Computed values

- Hf_Rh in Rh(100) (site depth 1.8 Å): rev-vdW-DF2 signed vertical distance of Hf above the clean slab's top atoms -1.74 Å, displacement Δr of Hf from its nominal lattice site 0.09 Å, shortest Hf–Rh distance 2.65 Å, AIM atomic charge q_Hf 1.58 e, maximal displacement magnitude among host atoms 0.08 Å
- wurtzite-structure AlN containing 6.25 at.% zinc and 2.08 at.% molybdenum relative to total cations, stress-free, one quasi-random Al44Zn3MoN48 cell, uniform polarization reversal through the layered hexagonal structure: HSE06 on r2SCAN+rVV10 geometries (remark: not checked against measurements) ferroelectric switching energy barrier 206.4 meV per formula unit
- SiO2 (space group P3_121, No. 152), α-quartz structure, in tension along [10-11], other stresses relaxed: r²SCAN (remark: the indices depend on the axes' setting, which may be turned 180° about c from the usual one) bond distance r_Si–O (bond with the largest elongation, ε_tensile = 10%) 1.635 Å, bond distance r_Si–O (bond with the largest elongation, ε_tensile = 12.5%) 1.649 Å, bond distance r_Si–O (bond with the largest elongation, ε_tensile = 15%) 1.666 Å, bond distance r_Si–O (bond with the largest elongation, ε_tensile = 17.5%) 1.686 Å, bond distance r_Si–O (bond with the largest elongation, ε_tensile = 20%) 1.709 Å, bond distance r_Si–O (bond with the largest elongation, ε_tensile = 22.5%) 1.735 Å
- IrF3/Ir(111): RPBE//rev-vdW-DF2 (remark: the same calculation in rev-vdW-DF2 missed its lab check) surface binding energy of the adsorbate, E_b (negative if bound) -2.99 eV, E_f [reference phases: Ir(s), HF(g), H2(g)] 1.93 eV
- TlNa2 (space group C222_1, No. 20), r2SCAN structure, axes a < c < b: HSE06 + Boltzmann transport with a constant relaxation time (remark: the same calculation in r2SCAN missed its lab check on Hall coefficients for a constant mean free path; its Fermi surface is small, so slight doping could change this greatly) low-field Hall coefficient R_0 for H ∥ a at T = 295 K -56.2 ×10⁻¹⁰ m³/C, low-field ordinary Hall constant at 295 K for a field applied along the b direction (positive if hole-like) -163 ×10⁻¹⁰ m³/C, initial slope dρ_H/dB of the ordinary Hall resistivity at 295 K for B ∥ c (negative if electron-like) -208 ×10⁻¹⁰ m³/C, ordinary ⟨R_H⟩ (295 K, B → 0, orientation average) -142 ×10⁻¹⁰ m³/C
- Si3N4 (amorphous, 4.3 NH2 + 4.3 NH per nm²), N atom (bonded to 2 C, and to Si of the surface) of intact adsorbed pyridine, coverage 0.86 per nm²: r2SCAN+rVV10 (remark: one small patch, and a learned potential made the glass; the surface is metastable, as it has a lower form) r(N-C) 1.34 Å, bond length between adsorbate N and surface Si 2.17 Å, Δz above the uppermost heavy atom of the adsorbate-free surface 0.0 Å
- H-covered Si(001)-2×1, band of the Si-H stretch of SiH bonded to Ge and two Si (one mode per cell) at the reacting site after the step H* + H* → H2(g) (with one atom from each of two neighbouring top atoms that aren't dimerised (SiH-H and GeH-H); each site atom also has an outer H), 2.4 nm² cell: rev-vdW-DF2 (remark: the product may have lower forms) bond length averaged over the stretching bonds 1.505 Å
- clean amorphous HfO2 surface after O-to-S exchange at 5.0 sites per nm², reaction O(surface) + H2S(g) → S(surface) + H2O(g), 1.20 nm² cell: RPBE//r2SCAN+rVV10 (remark: not checked against measurements; a rebuilt layer, which a real surface needn't reach; one patch of a glass that a learned potential made) ΔE_r averaged over coverage from 0 to this value 0.23 eV, mean energy of reaction for raising the coverage from 2.5 per nm² to this value 0.50 eV
- gas-phase reaction Al(CH3CH(CH3)O)(CH3)2 + Si(NH2)4 → Al(NHSi(NH2)3)(CH3CH(CH3)O)(CH3) + CH4, second reactant: a molecular model of an amino group; surface modeled: silicon nitride: transition-state theory with Eckart tunneling on ωB97M-V//ωB97X-D3(BJ) (remark: not checked against measurements) log10 k at 100 °C (high-pressure limit, k in cm³ molecule⁻¹ s⁻¹) -18.1, log10 k at 200 °C (high-pressure limit, k in cm³ molecule⁻¹ s⁻¹) -17.9, log10 k at 300 °C (high-pressure limit, k in cm³ molecule⁻¹ s⁻¹) -17.6, log10 k at 400 °C (high-pressure limit, k in cm³ molecule⁻¹ s⁻¹) -17.4
- PtScSi (space group Pnma, No. 62), r2SCAN structure, axes b < a < c: LAK specific Sharvin conductance, (111) plane 0.496 ×10¹⁵ S/m²
- gas-phase dissociative electron attachment e⁻ + HfH(vinyl)3 → Hf(vinyl)3⁻ + H: B2GP-PLYP-D3(BJ)//ωB97X-D3(BJ) (remark: not checked against measurements) thermochemical threshold at 0 K 2.88 eV
- Ge (Fd-3m) with Sb on 1.85% of the Ge sites (8.1×10²⁰ cm⁻³), periodic array of neutral dopants, at the undoped r2SCAN lattice, no spin-orbit coupling, conduction band edge taken at L: TASK on r2SCAN geometries (remark: not checked against measurements) free-electron count per dopant 1
- bixbyite In2O3 (space group Ia-3, No. 206), O-site S, neutral: HSE06 (partly with r2SCAN force constants) + T-matrix and Boltzmann transport (remark: the same calculation in r2SCAN missed its lab check) n_defect for a 10% reduction in κ_L at 300 K 1.1e+20 per cm³
- H2Se on clean Ge(100)-p(2×2) with buckled dimers, coverage 0.78 per nm², reacted: split into SeH (on Ge) and H (on Ge), 1 Se-H bond opened: rev-vdW-DF2//r2SCAN+rVV10 (remark: the same calculation in r2SCAN+rVV10 missed its lab check; other products may be lower) reaction energy for chemisorption from the gas, with reaction at the surface (negative = exothermic) -1.42 eV
- cleavage of the Si–O bond by aqueous F⁻ in the Si(OSiH3)(OH)F-OSiH3 cluster model of SiO2, 3 further explicit waters, etchant at 1 mol/L, associative path: LC-ωPBE-D3(BJ)/SMD//B3LYP-D4 (remark: this method missed its lab check) Gibbs free energy of activation ΔG‡ at 25 °C for the greatest climb from the reactants or any previously reached minimum 80.0 kJ mol⁻¹, log10 of the Eyring rate constant per bond (s⁻¹) at 25 °C and 1 M etchant -1.2
- an extra Sc atom in amorphous Al2O3, charge +3, mean over cells: HSE06 on r2SCAN geometries (remark: not checked against measurements; a learned potential made the glass; a lower path may be missing) E_m (10 Å, from lowest-energy site) 3.99 eV